At the optB88-vdW level, a (110)-oriented tetragonal InAgTi₂ surface (P4mm) (film thickness 9.3 Å) (remark: doubtful: it includes the strain energy of another functional's geometry) shows a surface formation energy of 1.26 J/m2.
According to PET-OMat-S (machine-learned potential), a (10-10)-oriented rhombohedral NiPd surface (R-3m) (film thickness 3.9 Å) has a surface formation energy of 1.69 J/m2.
At the PBEsol level, the (110) surface of TaC (F-43m) (10.2 Å film) shows a surface formation energy of 2.47 J/m2. In experiments on TaC (phase not stated), the mean surface energy is 1.29 J/m² (1373 K).
According to PBEsol, a (10-10)-oriented α-sodium disulfide surface (film thickness 11.0 Å) has a surface formation energy of 0.48 J/m2.
According to PET-OMat-S (machine-learned potential), a (001)-oriented monoclinic ordered NiGe₀.₅Si₀.₅ surface (P2₁/m) (film thickness 17.3 Å) has a surface formation energy of 1.25 J/m2.
At the r2SCAN level, a (0001)-oriented hexagonal close-packed lutetium surface (film thickness 16.4 Å) (remark: doubtful: it includes the strain energy of another functional's geometry) shows a surface formation energy of 1.29 J/m2.
At the PBE level, the (11-20) surface of InGaSb2 (P3m1) (8.9 Å film) (remark: doubtful: it includes the strain energy of another functional's geometry) shows a surface formation energy of 0.29 J/m2.
At the SevenNet-l3i5 (machine-learned potential) level, the (11-20) surface of ScAlO3 (R-3) (7.5 Å film) shows a surface formation energy of 1.38 J/m2.
At the LDA level, a (11-20)-oriented rhombohedral cesium dichloroiodide surface (R-3m) (film thickness 9.0 Å) shows a surface formation energy of 0.15 J/m2.
According to spline MEAM (force field), a (110)-oriented cubic titanium surface (Fm-3m) (film thickness 17.2 Å) has a surface formation energy of 1.67 J/m2. In the lab, Ti (phase not stated) shows a mean surface energy of 1.7 J/m² (high temperature, printed temperature unit doubtful).
At the SevenNet-l3i5 (machine-learned potential) level, a (100)-oriented tetragonal vanadium disulfide surface (P4₂/mnm) (film thickness 11.3 Å) shows a surface formation energy of -0.02 J/m2.
According to PET-OMAD-S+D3(BJ) (machine-learned potential), the (001) surface of ZnTa2O6 (C2) (5.8 Å film) has a surface formation energy of 1.63 J/m2.
According to r2SCAN, the (110) surface of HfTiSi2 (P21/m) (12.0 Å film) (remark: doubtful: it includes the strain energy of another functional's geometry) has a surface formation energy of 2.20 J/m2.
At the PET-OMat-S (machine-learned potential) level, a (100)-oriented ThCr2Si2-type Ni₂BaAs₂ surface (film thickness 6.2 Å) shows a surface formation energy of 0.64 J/m2.
At the PBE level, the (11-20) surface of La2CCl (R-3m) (3.8 Å film) (remark: doubtful: it includes the strain energy of another functional's geometry) shows a surface formation energy of 0.84 J/m2.
At the PBEsol level, a (110)-oriented fcc calcium surface (film thickness 11.7 Å) (remark: doubtful: it includes the strain energy of another functional's geometry) shows a surface formation energy of 0.59 J/m2.
At the PBEsol+D3(BJ) level, a (001)-oriented rock-salt cesium chloride surface (film thickness 6.9 Å) shows a surface formation energy of 0.20 J/m2.
According to PBEsol, a (100)-oriented monoclinic cobalt monogermanide surface (C2/m) (film thickness 11.6 Å) (remark: doubtful: it includes the strain energy of another functional's geometry) has a surface formation energy of 2.08 J/m2.
According to PET-OMat-S+D3(BJ) (machine-learned potential), a (100)-oriented monoclinic AlGaO₃ surface (C2/m) (film thickness 17.7 Å) has a surface formation energy of 0.72 J/m2.
At the Stillinger-Weber (force field) level, a (11-20)-oriented wurtzite cadmium sulfide surface (film thickness 8.3 Å) shows a surface formation energy of 0.92 J/m2.
At the PBE level, a (100)-oriented tetragonal Al₄La surface (I4/mmm) (film thickness 4.3 Å) shows a surface formation energy of 0.99 J/m2.
At the PET-OMAD-S (machine-learned potential) level, a (10-10)-oriented trigonal VZr₂N₃ surface (P-3m1) (film thickness 5.4 Å) shows a surface formation energy of 2.36 J/m2.
According to PBE, a (001)-oriented alpha-LiFeO2-type lithium indium oxide surface (film thickness 4.6 Å) (remark: doubtful: it includes the strain energy of another functional's geometry) has a surface formation energy of 0.72 J/m2.
At the PBE level, a (100)-oriented tetragonal MnVP surface (P4/nmm) (film thickness 3.5 Å) shows a surface formation energy of 2.19 J/m2.